DFT results

We ran r²SCAN on Sc3Ir3Co3Al2In (Imm2) and found that its ΔHf is -0.68 eV atom⁻¹.

We ran HSE on Pb2SnS2Se (P3m1) (remark: doubtful) and found that its effective mass of electrons is 0.14 m₀.

When Rb2YH5 (I4mm) is calculated with GGA-PBEsol, the calculated density is 1.747 g/cm^3, the mean nearest-neighbour (NN) spacing is 2.262 angstrom, the a is 6.836 angstrom, the c-axis length is 10.78 angstrom and the mean bond length between the Y site and its 4 nearest neighbours is 2.092 angstrom.

We ran HSE on HgAl2Se2Te2 (C2) and found that its ΔHf is -0.67 eV atom⁻¹.

We ran non-SCC DFTB (tight binding) on silicon carbide (P3m1) (-3% uniaxial strain along [11-20]) and found that its lowest Γ-point phonon frequency excluding acoustic modes (imaginary reported as negative) is 175.3 cm⁻¹.

We ran r2SCAN+D4+SOC on Mg2CdHg4S7 (R3m) (+1.5% biaxial strain in the (0001) plane) and found that its E_strain is 3.418 meV per atom and its half-trace of the in-plane stress tensor (compression negative) is 1.487 GPa.

When Ba5SrO2Se4 (C2/m) is calculated with SevenNet-l3i5 (machine-learned potential) (remark: without LO-TO splitting), the highest optical phonon frequency at Γ is 272 cm⁻¹.

We ran optB88-vdW on Mg2Cu3In (Cmmm) and found that its density of states within about 0.2 eV of the Fermi energy is 0.224 states/eV per atom.